DFT results

CuAgC8N6 (Cm) | rev-vdW-DF2 | energy of mixing from AgC4N3 and CuC4N3 in the Ima2 structure 0.019 meV/atom